Task: estimate the rev-vdW-DF2 result for H$_{2}$O on Rh(111) with 3.0 preadsorbed PF$_{3}$ per nm² (1.01 nm² cell).
Answer: nearest surface Rh distance from adsorbate O 2.26 angstrom and d_O–H of the adsorbed species 0.98 angstrom